DFT results

compound	space group	system	functional	remark	result	observed
NaBrF₂	R3̄m, #166	at 10 GPa	PBEsol+D3	doubtful	harmonic average of the effective mass of holes over crystal directions 0.832 m0	-
Se	C2221	-3% uniaxial strain along [010]	r²SCAN+D3(BJ)	doubtful: it relaxed to a cell whose proportions differ from the given one's by over 8%	harmonic average of the effective mass of holes over crystal directions 0.844 m0; strain energy E_s 0.928 meV atom⁻¹; uniaxial normal stress (compression negative) -0.225 GPa	unstrained Se (trigonal, P3121): hole mass = 1.4 m_e (density-of-states)
ordered Mg₀.₂₅Zn₀.₇₅Te	P3m1, #156	-	DFT-PBEsol	-	harmonic average of the effective mass of holes over crystal directions 0.247 m0	-
H6SeSBr2	R3m	+0.5% biaxial strain in the (0001) plane	rev-vdW-DF2	doubtful	harmonic average of the effective mass of holes over crystal directions 0.794 m0	-
fcc Ar	-	+0.8% biaxial strain in the (111) plane	DFT (LDA)	doubtful	harmonic average of the effective mass of holes over crystal directions 1.940 m0	-
HfLaNO₂	Pmma, #51	at 7.5 GPa	DFT-r2SCAN	-	harmonic average of the effective mass of holes over crystal directions 0.625 m0	-
ScLiCs₂Cl₆	Fm3̄m, #225	-	DFT-r2SCAN	doubtful	harmonic average of the effective mass of holes over crystal directions 1.527 m0	-
Sc3Y2Ga2N7	R3m	-	DFT-r2SCAN	-	harmonic average of the effective mass of holes over crystal directions 0.600 m0	-
X2 phase Y₂SiO₅	-	+2% biaxial strain in the (001) plane	DFT-PBEsol	doubtful	harmonic average of the effective mass of holes over crystal directions 2.002 m0	-
ordered SrZr₀.₅Ti₀.₅O₃	Fm3̄m, #225	-	HISS	doubtful	harmonic average of the effective mass of holes over crystal directions 1.143 m0	-
TaLuO₄	Cmc2₁, #36	-	DFT-PBEsol	-	harmonic average of the effective mass of holes over crystal directions 1.846 m0	-
CdLi₂GeSe₃Te	Cm, #8	-	DFT-PBEsol	doubtful	harmonic average of the effective mass of holes over crystal directions 0.749 m0	-
Pb₂ZrBaO₆	P4mm, #99	-	DFT-r2SCAN	doubtful	harmonic average of the effective mass of holes over crystal directions 0.702 m0	-
Rb2PtC6N6	P-31m	on the lattice of K2PtC6N6	DFT-r2SCAN	doubtful	harmonic average of the effective mass of holes over crystal directions 3.789 m0	-
BaNa₄As₂	R3̄m, #166	+3% biaxial strain in the (10-10) plane	DFT-PBEsol	-	harmonic average of the effective mass of holes over crystal directions 0.181 m0; strain energy E_s 7.604 meV atom⁻¹; mean in-plane stress σ_∥ (positive = tensile) 1.471 GPa	-
SnS₂	R3̄m, #166	at 2 GPa	rev-vdW-DF2	-	harmonic average of the effective mass of holes over crystal directions 0.642 m0	-
ordered Sr₀.₅Ca₀.₅HfO₃	P4/mmm, #123	on the lattice of SrPbHf2O6	DFT-PBEsol	doubtful	harmonic average of the effective mass of holes over crystal directions 1.267 m0	-
MgSbTe₂I	C2/m, #12	-	DFT-r2SCAN	-	harmonic average of the effective mass of holes over crystal directions 0.527 m0	-
MgCu2SiSSe3	P1	P1 order with 50% unlike pairs	r²SCAN+D4	-	harmonic average of the effective mass of holes over crystal directions 0.500 m0; E_rel (reference: Cm ordering, 67% unlike pairs) 15.73 meV atom⁻¹	-
SnMgNa₂SSe₃	Cm, #8	-	DFT-HSE06	doubtful	harmonic average of the effective mass of holes over crystal directions 1.105 m0	-
C₁₈H₄I₄N₄S₄	P1̄, #2	at 4 GPa	r²SCAN+rVV10	-	harmonic average of the effective mass of holes over crystal directions 1.365 m0	-
C₆H₂₃N₃NiO₇Se	P1̄, #2	-	rVV10	doubtful	harmonic average of the effective mass of holes over crystal directions 8.175 m0	-
ordered Cd₀.₃₇₅Mg₀.₆₂₅S₀.₅Se₀.₅	P3m1, #156	-	DFT-r2SCAN	-	harmonic average of the effective mass of holes over crystal directions 0.497 m0	-
Hf₂Sr₃S₇	I4/mmm, #139	-	DFT-r2SCAN	-	harmonic average of the effective mass of holes over crystal directions 0.735 m0	-
CuKSe	P4/nmm, #129	-	WC	doubtful	harmonic average of the effective mass of holes over crystal directions 0.308 m0	-
cubic KCdF3	Pm-3m	on the lattice of RbCdF3	MS-B86bl	doubtful	harmonic average of the effective mass of holes over crystal directions 1.108 m0	-
HfTeHI	R3m, #160	+4.5% shear strain between [1-100] and [0001]	SOGGA11	-	harmonic average of the effective mass of holes over crystal directions 0.606 m0	-
ordered Cd₀.₁₂₅Mg₀.₈₇₅S₀.₇₅Se₀.₂₅	P3m1, #156	+3% biaxial strain in the (0001) plane, other dimensions held	MS0	-	harmonic average of the effective mass of holes over crystal directions 0.742 m0	-
Pb2MgSe3	Immm	+2% biaxial strain in the (001) plane	DFT-PBEsol	-	harmonic average of the effective mass of holes over crystal directions 0.190 m0; strain energy E_s 6.168 meV atom⁻¹; mean in-plane stress σ_∥ (positive = tensile) 1.948 GPa	-
Rb2CaMgSb2	P-4m2	-	vdW-DF3-opt2	doubtful	harmonic average of the effective mass of holes over crystal directions 0.851 m0	-
BaGe₃Te₄	Pm, #6	+1.5% biaxial strain in the (100) plane, other dimensions held	GLLB-SC	-	harmonic average of the effective mass of holes over crystal directions 0.609 m0	-
Ge₄Sb₂S₇	R3̄m, #166	-2% uniaxial strain along [1-100]	r²SCAN+rVV10	doubtful	harmonic average of the effective mass of holes over crystal directions 0.217 m0	-